| Compound | Space group | System | Method | Remark | Transverse sound velocity v_t of the polycrystalline aggregate [km s⁻¹] | θ_D^el [K] |
|---|---|---|---|---|---|---|
| SnPbS3 | No. 63 | - | PBEsol | - | 2.033 | 238.3 |
| PdNiMgSrSi2 | No. 11 | - | PET-OMat-S (machine-learned potential) | - | 2.876 | 359.1 |
| GaNbO4 (gallium orthoniobate) | No. 1 | P1-type order, 65% pairs of dissimilar atoms | MACE-MPA-0 (machine-learned potential) | - | 3.107 | 439.4 |
| RhMnP | No. 189 | - | r²SCAN | - | 3.119 | 437.2 |
| Pd2Ba2TeSeO12 | No. 5 | - | PBEsol | - | 2.724 | 371.4 |
| MnNaAs | No. 129 | P = 4.5 GPa | HSE06 | doubtful: it relaxed to a cell whose proportions differ from the given one's by over 8% | 2.463 | 299.8 |
| ZnCu2GeSTe3 | No. 39 | - | PET-MAD-S 1.6 (machine-learned potential) | - | 2.042 | 232.8 |
| AlGa3P3As | No. 25 | - | PBEsol | - | 3.476 | 417.8 |
| BiSr2I | No. 74 | - | SevenNet-0 (machine-learned potential) | - | 1.460 | 143.4 |
| HfSe2 (hafnium(IV) selenide) | No. 205 | - | optPBE-vdW | - | 2.119 | 244.1 |
| Fe3Mn | No. 51 | - | MACE-MPA-0 (machine-learned potential) | - | 3.171 | 465.0 |
| Cu4ScGd | No. 58 | - | SevenNet-l3i5 (machine-learned potential) | - | 1.565 | 205.4 |